DFT results

compound & symmetry & system & theory & remark & W$_{sep}$(with Fe) − W$_{sep}$(pure) per Fe atom for rigid cleavage [eV] & ideal cleavage strength (rigid separation, estimated at the opening where the r2SCAN stress peaks) [GPa] & relative change in peak traction compared with the pure crystal, estimated at the r2SCAN peak opening [%] \\
\hline
CoSi2 & Fm-3m & cleavage through a sheet of Fe on Co sites in the (111) plane, fluorite-type structure, 2.05 Fe per nm² or 1 per 4 primitive cells of the plane, neutral cell, cut between atomic planes 1.53 Å apart, with Si outermost on both sides & PBEsol on rescaled r²SCAN geometries & not checked against measurements; may be of another magnetic state & -0.07 & 29.0 & -0.4 \\